DFT results

Calculations on Cu$_{8}$Ge$_{3}$ [No. 11] with r2SCAN+rVV10 yield a density of 8.85 g/cm³, an energy above competing phases of 28 meV/atom, a cohesive energy of 4.08 eV/atom and a states at Fermi level of 0.24 per eV per atom.

With r2SCAN, we obtain for Sc4TaN5 [Immm] an energy of formation of -2.03 eV/atom.

With r2SCAN, we obtain for a (10$\bar{1}$4)-oriented In$_{2}$Sc$_{2}$S surface [No. 166] a work function of 3.53 eV.

With r2SCAN+rVV10, we obtain for Mn3N [P6322] a shear modulus of 81 GPa and a Young's modulus of 190 GPa.

Calculations on Cs2LiRuI6 [P-3m1] with r2SCAN+rVV10 yield an energy of formation of -1.05 eV/atom.

With r2SCAN+rVV10, we obtain for a (210)-oriented cubic perovskite BiKO$_{3}$ surface [No. 221] a surface energy of 1.11 J/m2.

With HSE06 with spin-orbit coupling where it matters, at 300 K, we obtain for PtAgO$_{2}$ [No. 10] a density-of-states mass of the electrons in HSE06 of 1.19 mₑ.

Calculations on Ca$_{3}$GeH$_{2}$ [No. 63] with the study of doping limits (r2SCAN, against HSE06's band edges) yield a p-type doping limit above the valence-band top of -0.17 eV.

With r2SCAN, we obtain for WNb$_{8}$ [No. 139] an energy of formation of -0.01 eV/atom.

Calculations on a (213)-oriented BeCd$_{4}$Mg$_{11}$Te$_{16}$ surface [No. 121] with r2SCAN yield a surface energy of 0.51 J/m2.

Calculations on Nb$_{6}$Sr$_{7}$O$_{21}$ [No. 148] with PBEsol yield an energy of formation of -3.00 eV/atom.

With r2SCAN, we obtain for Sm3Pd2Ge3 [Cmcm] (remark: 4f moments left out) a net moment of 0.00 μB/atom.

Calculations on FeBaF$_{4}$ [No. 36] (start: r²SCAN) with G0W0 from r2SCAN yield a band gap by G0W0 from r2SCAN of 5.23 eV, a least direct gap within one spin by G0W0 from r2SCAN of 5.24 eV, a splitting of the conduction edge between the spins by G0W0 from r2SCAN of 0.00 eV and a splitting of the valence edge between the spins by G0W0 from r2SCAN of 0.00 eV.

With r2SCAN, we obtain for Magnéli phase Ti$_{6}$O$_{11}$ a density of 4.30 g/cm³, an energy above competing phases of 0 meV/atom, a cohesive energy of 6.78 eV/atom and a states at Fermi level of 0.23 per eV per atom. In the lab, it shows a cohesive energy of 6.5652 eV per atom (0 K).

With r2SCAN, we obtain for Ta5Mo2 [I4/mmm] a mean surface energy of the equilibrium shape of 2.80 J/m², a flatness of the equilibrium shape of 1, an elongation of the equilibrium shape of 1, a sphericity of the equilibrium shape of 0.95 and a formation energy of a 5 nm particle of 0.255 eV per atom.

With HSE06, we obtain for Sn$_{3}$Na$_{2}$O$_{7}$ [No. 62] a calculated least direct gap of 3.67 eV and a calculated band gap with spin-orbit coupling of 3.67 eV.